First-principles data

KBiZr2O6 (C2/m) / DFT-LDA (remark: doubtful: it includes the strain energy of another functional's geometry) / formation energy: -2.81 eV/atom
ordered Mg0.2Cd0.4Zn0.4S (R3m), at 4 GPa / DFT (PBE) (remark: without LO-TO splitting) / highest zone-center phonon frequency: 402 cm-1
Ga4NP2As (Amm2), at 8 GPa / DFT (PBEsol) / density of states within about 0.2 eV of the Fermi level: 0.087 states/eV per atom
Li2F (P-3m1), +1.6% axial strain along [11-20] at fixed cross-section / DFT (PBEsol) / energy relative to the unstrained cell: 0.296 meV/atom / uniaxial stress, positive in tension: 1.173 GPa
bcc Fe / DFT (PBE) / density of states within about 0.2 eV of the Fermi level: 0.966 states/eV per atom / mean Fermi velocity: 3.999 10⁵ m/s / spin polarisation near the Fermi level: 46.27 % / shear modulus (Hill average): 84.31 GPa / Young's modulus (Hill average): 221.4 GPa / elastic constant C11: 287.2 GPa; vs experiment: shear modulus 82 GPa (α, 293 K), Young's modulus 197 GPa (refined iron), C11 228 GPa (bcc, single crystal, 298 K)
CsBaFeO3 (Cmce) / DFT (r2SCAN) / net magnetic moment: 0.00 μB/atom
PtPbSeTe (P4/mmm) / r²SCAN+SOC / density of states within about 0.2 eV of the Fermi level: 0.445 states/eV per atom
Ce2Sb (I4/mmm) / DFT-LDA / density of states within about 0.2 eV of the Fermi level: 4.102 states/eV per atom / spin polarisation near the Fermi level: 53.26 % / largest spin moment on one atom: 0.852 μB
PbSrZrSnO6 (P4/mmm) / DFT (PBEsol) / hole mass (harmonic mean over directions): 1.473 m_e
Cs2TlGaF6 (Fm-3m) / PBE+D3(BJ) / Poisson's ratio (Hill average): 0.336 / longitudinal speed of sound in a polycrystal: 3.164 km/s / transverse speed of sound in a polycrystal: 1.573 km/s / elastic Debye temperature: 194.2 K
ZrSi3C2Ge2 (P3m1) / PET-OMat-S (machine-learned potential) / volume: 17.3 Å³/atom
MgZn5O6 (P3m1), +2% (0001) biaxial strain, out-of-plane dimension fixed / DFT (PBE) / energy relative to the unstrained cell: 8.405 meV/atom / mean in-plane stress, positive in tension: 5.400 GPa
ordered Mg0.5Zn0.5O (P3m1), +3% isotropic strain within the (11-20) plane / rigid-ion Morse (force field) / volume: 12.2 Å³/atom
Cu2AgSn2 (P3m1) / DFT (PBEsol) / density of states within about 0.2 eV of the Fermi level: 0.341 states/eV per atom
HfZrO4 (P-4m2), +1.5% biaxial strain in the (001) plane / DFT (PBEsol) (remark: without LO-TO splitting) / highest zone-center phonon frequency: 642 cm-1
Mg4MoN4 (P-43m) / PET-OMat-S (machine-learned potential) / longitudinal speed of sound in a polycrystal: 8.080 km/s / transverse speed of sound in a polycrystal: 4.676 km/s / elastic Debye temperature: 660.0 K